{"formula": "wurtzite ZnO", "case": "Li-Li pair (Li_Zn–Li_Zn), charge -1, spin 1/2, about C1 symmetry, nucleus: Zn with 4 O at 1.95 to 1.98 Å, 1.98 Å from the atom with the most spin", "xc": "r²SCAN on HSE06 geometries", "quadrupole coupling eQVzz/h of ⁶⁷Zn [MHz]": 9.38, "net spin on the atom (in its Voronoi cell) [electrons]": 0.013}